First-principles data

hydroxylated monoclinic HfO2(-111), with 2.3 terminal OH and 2.3 bridging OH per nm², band of the O-H stretch of OH bonded to two Hf (one mode per cell) at the reacting site after the step O-H* + O-MoO2Cl* → (O)2MoO2* + HCl (earlier: MoO2Cl2 binds at O-H and loses Cl as HCl), 1.3 nm² cell by r2SCAN+rVV10 (remark: such values missed their lab check in r2SCAN+rVV10; other bonds also changed, which the equation doesn't show; the product may have lower forms) -> harmonic vibrational wavenumber ν̃ 3836 1/cm, anharmonicity-corrected wavenumber (Morse model) 3649 1/cm, harmonic vibrational frequency upon H-to-D isotopic substitution 2793 1/cm